Calculated properties

With HSE06-D3(BJ)//r²SCAN+rVV10 with a ωB97M-V cluster correction, we obtain for the reaction BH2* + H* → BH* + H2(g) (elimination from an adsorbed fragment; the group's H leaves with the other site's H) at neighbouring atoms of two dimers in one row (Ge-BH2 and Ge-H) on otherwise hydrogen-covered silicon (001)-(2×1) surface (in-plane supercell area 2.36 nm²) (remark: not checked against measurements; a lower path may exist; other bonds change too; the path's product lies well above the lowest; the surface rearranged as it relaxed) a reverse barrier from the adsorbed products of 1.04 eV.
Calculations on an O vacancy in amorphous In-Ga-Zn oxide (In:Ga:Zn = 3:1:2) (168-atom sample no. 7) with HISS + transition-state theory with r²SCAN prefactors (remark: a learned potential made the glass; not checked against measurements; the highest saddle's energy is only estimated) yield a lg(D / cm² s⁻¹) at 100 °C for q = +2 of -26.5, a lg(D / cm² s⁻¹) at 200 °C for q = +2 of -21.0, a lg(D / cm² s⁻¹) at 300 °C for q = +2 of -17.4 and a lg(D / cm² s⁻¹) at 400 °C for q = +2 of -14.9.